Computed values

Compound; Space group; System; Functional; Remark; Result
La6Se8Y; I4/mmm; -; PBEsol; -; electronic DOS in a window of about ±0.4 eV centered on the Fermi energy 0.492 states/eV per atom
BaO5SiZr; C2/c; neutral O vacancy (V_O) (site 2 of 3), 32-atom cell; r²SCAN+rVV10; -; "calculated largest gap near E_F 2.512 eV; calculated HOMO-LUMO gap 2.512 eV"
Al9NiPt5; R3; -; PBEsol; -; calculated E_gap 0.00 eV
Ni3Pt2Sn4; P3m1; neutral Ni-on-Pt antisite (Ni_Pt) (8-fold site), 36-atom cell; PBEsol; -; electronic DOS in a window of about ±0.4 eV centered on the Fermi energy 0.461 states/eV per atom
KLi2Sb; -; (010) film, about 14 Å thick (on the ordered crystal's own axes), with In for the outermost Li; r²SCAN; -; EA 3.36 eV
AcHO2(100) slab; P2_1; 12.7 Å film; optB86b-vdW; -; VBM depth below vacuum 4.63 eV
FeMnTi2(110) slab; Fm-3m; 4.1 Å film; rev-vdW-DF2+SOC; doubtful; "electronic DOS in a window of about ±0.2 eV centered on the Fermi energy 1.350 states/eV per atom; max. atomic spin moment m_s 2.408 μB; maximum absolute local orbital moment 0.038 μB"
Ga5InS3Se2Te; Cm; -; rev-vdW-DF2; -; mean atomic volume 25.3 A^3/atom
Nb8Mo; I4/mmm; -; HSE06; -; calculated E_gap 0.00 eV
Mg3ScY2(110) slab; P4/mmm; 10.4 Å film; PBEsol; -; vacuum work function 3.66 eV
HfNbS6Sn; P312; 2D slab, 2 layers; r²SCAN+D3(BJ); -; vacuum work function 5.81 eV
Ti4H7F; P-43m; -; PBEsol; -; ΔH_f -0.77 eV/atom
Ga2In3Sn2(100) slab; C2/m; 5.1 Å film; r²SCAN+SOC; -; vacuum work function 4.23 eV
Bi2PtSr6; P-62m; -; r²SCAN; -; mean atomic volume 36.5 A^3/atom
yttrium orthoaluminate (YAlO3); -; slab cut parallel to the (010) plane, about 11 Å thick (on the ordered crystal's own axes), with S for the outermost O; HISS; -; VBM depth below vacuum 7.46 eV
ZrVMn4; F-43m; -; r²SCAN; doubtful; "electronic DOS in a window of about ±0.4 eV centered on the Fermi energy 0.817 states/eV per atom; spin polarization P close to the Fermi level 13.78 %; max. atomic spin moment m_s 2.486 μB"